Crystal, Space group, System, Method, Remark, Net spin on the atom (in its Voronoi cell) [electrons]
diamond cubic Si, Fd-3m, "Au on Si's site next to interstitial F, charge 0, spin 1, about Cs symmetry, nucleus: F with 1 Si at 1.62 Å, part of the defect, 3.01 Å from the atom with the most spin", r2SCAN on HSE06 geometries, the ground state is unsure, 0.024